Computed values

- zinc-blende GaP, Cu_{Ga}, charge 0, spin 1, about C3v symmetry, nucleus: Cu with 4 P at 2.27 to 2.32 Å, part of the defect and with the most spin: DD-PBE0 on HSE06 geometries (remark: transition-metal guests' couplings missed their lab check; sensitive to the k-mesh; much of the isotropic part may be the PAW potential's error; rough, as it's sensitive to the k-mesh; the orbital term is left out, and may be large) A_iso(⁶³Cu) -72.4 MHz
- reaction of H3PO4 with SiF3–OSi(OSiH3)3 (model compound for SiO2) that cleaves the Si–O linkage in aqueous solution, explicit solvation by 3 further H2O, 1 mol dm⁻³ etchant, by an associative mechanism: ωB97M-V/SMD//B3LYP-D4 (remark: this method missed its lab check) relative free energy ΔG of the adduct IM1 at 25 °C (separated reactants taken as zero) 6.0 kJ mol⁻¹
- Cl/Pt(111) at a coverage of 1.2 atoms/nm², recoil ejection of Cl from the surface, outermost Cl atom with 3 Cl-Pt bonds to the surface, recoil along the outward surface normal, 0.80 nm² cell, 0 K: r²SCAN molecular dynamics (remark: not checked against measurements; r2SCAN probably overstates the slab's magnetism) outward kinetic energy of escaped chlorine (estimated, 3.014 eV recoil) 0.06 eV, outward kinetic energy of escaped chlorine (estimated, 4.402 eV recoil) 1.47 eV
- excess Hf atom in non-crystalline Si3N4, ensemble mean over amorphous models, lowest-energy site in each: HSE06 on r²SCAN geometries (remark: not checked against measurements; a learned potential made the glass; the guest binds to a flaw of the glass in some cells) transition level (4+/2+) above Ev 1.35 eV, transition level (2+/0) above Ev 1.75 eV